DFT results

rutile GeO2 [P42/mnm], interstitial Ar, with the pure elements as reservoirs by rev-vdW-DF2 with HSE06 band edges (remark: a lower state may be missing; not checked against measurements) -> formation energy with Fermi level in mid gap 10.59 eV, most stable charge with Fermi level in mid gap 0.00 e
α-cristobalite SiO2(101) with 4.9 Q3 silanols (single Si-OH) per nm², reaction O-Co(C5H5)* + NH3 → O-Co(NH2)* + CpH (co-reactant's ligand exchange; following O-H* + CoCp2 → O-Co(C5H5)* + CpH; the grafted Co is bonded to one O and one OH of the surface), A = 1.63 nm² per surface cell by ωB97M-V//r2SCAN+rVV10 (remark: r2SCAN+rVV10 missed its lab check on barriers; a spin crossing wasn't calculated; its electronic state is in doubt; the reference surface isn't in its lowest form) -> transition-state energy (relative to the separated reactants) 0.77 eV
NH2/NH3-terminated GaN(0001) (3:1 ratio, all surface Ga atoms capped), band of the Ga-N stretch of NH2 bonded to Ga (mixed with the torsion of NH2 bonded to Ga; 11 modes per cell), in-plane cell area of 1.0 nm² by rev-vdW-DF2 (remark: the slab has an unscreened polarization field) -> mean length of the stretching bonds 1.934 Å
a-Ga-Zn-O (cation ratio Ga:Zn = 5:1), Ga atom (bonded to 4 O; 2.59 Å from the defect) at an O vacancy (charge +2; the missing O was bonded to 3 Ga; nearest metals Ga at 1.8 Å, Ga at 2.4 Å, Ga at 2.6 Å, Ga at 2.9 Å and Ga at 3.3 Å) by r2SCAN (remark: such values missed their lab check; a learned potential made the glass; includes a lasting rearrangement of the glass) -> quadrupole coupling C_Q of ⁷¹Ga 33.8 MHz, field-gradient asymmetry η 0.70
F-terminated Ge(100)-(2×1) (one F per dimer atom), etch step (*Ge)2(*GeF)GeF + Br2(g) → (*Ge)2GeBrF + *GeBrF (Br2 breaking the Ge-Ge dimer bond), simulation cell of 1.28 nm² by r2SCAN+rVV10 -> length of the new Ge-Br bond in the product (shorter of two) 2.27 Å, length of the new Ge-Br bond in the product (longer of two) 2.28 Å
single In adatom at an A step (with a square microfacet) of Pt(111) by RPBE -> energy at the step's foot relative to the terrace -0.564 eV
CHC(O)CC(CH)O* fragmentation step giving CHC(O)CCO* + CH* on an Ir(100) slab by harmonic transition-state theory on r2SCAN+rVV10//rev-vdW-DF2 (remark: the same calculation in rev-vdW-DF2 missed its lab check on barriers) -> log10 of the forward rate constant in s⁻¹ (200 °C) 5.1, log10 of the forward rate constant in s⁻¹ (300 °C) 6.6, log10 of the forward rate constant in s⁻¹ (400 °C) 7.6, log10 of the backward rate constant in s⁻¹ (300 °C, per site at unit coverages) 3.3
bare Mo(110) surface, one impact of a neutral 25 eV Ar atom, incident perpendicular to a 0 K slab, targeted 0.1 Å from the uppermost Mo atom, undeflected path passing 0.10 Å from a top Mo atom and 1.47 Å from one 2.1 Å below the top, depths positive below and negative above the uppermost host atom by r2SCAN molecular dynamics (remark: one trajectory, not a mean) -> kinetic energy of the projectile (at 1.2 fs) 25.03 eV, kinetic energy of the projectile (at 7.1 fs) 25.03 eV, kinetic energy of the projectile (at 13 fs) 24.91 eV, kinetic energy of the projectile (at 19 fs) 23.77 eV, kinetic energy of the projectile (at 25.5 fs) 11.45 eV, kinetic energy of the projectile (at 28.5 fs) 2.02 eV
tetragonal zirconium silicate [I41/amd], Al(Si)-H(i) complex, charge -1, spin 1/2, about C1 symmetry, nucleus: Zr with 8 O at 2.17 to 2.34 Å and 1 H at 2.49 Å, with the most spin by DD-PBE0 on HSE06 geometries (remark: this charge is never the stable one) -> net spin on the atom (in its Voronoi cell) 0.722 electrons
Al3O3N in the amorphous state, one N2 molecule, at one cell's bottleneck, in a ring of 6 Al and 6 O atoms, centred 0.77 Å from the nearest atom of the undisturbed glass, closest contact N to Al 1.92 Å, at the transition state by r2SCAN+rVV10 (remark: a learned potential made the glass; bonds of the glass change; for the intact gas, which may also react with the glass; a lower path may be missing) -> harmonic wavenumber of the guest with the glass held still (highest mode) 2290 cm-1, harmonic wavenumber of the guest with the glass held still (2nd highest mode) 520 cm-1, harmonic wavenumber of the guest with the glass held still (3rd highest mode) 300 cm-1, harmonic wavenumber of the guest with the glass held still (4th highest mode) 270 cm-1, harmonic wavenumber of the guest with the glass held still (5th highest mode) 220 cm-1
reconstructed clean β-Ga2O3(010) surface after adsorption of 7.3 HBr molecules per nm², removal of one surface atom as GaBr3(g), surface area of 1.37 nm² per cell by RPBE//r2SCAN+rVV10 (remark: not checked against measurements; a rebuilt layer, which a real surface needn't reach; an upper bound) -> removal energy (at the easiest site found, with any ligands taken from the surface) 0.02 eV
a-InGaZnO (In:Ga:Zn = 2:3:1), Zn atom (bonded to 5 O at 1.96 to 2.24 Å), defect-free, melt-quenched sample 7 by r2SCAN (remark: such values missed their lab check; a learned potential made the glass) -> quadrupole coupling C_Q of ⁶⁷Zn 31.0 MHz, field-gradient asymmetry η 0.37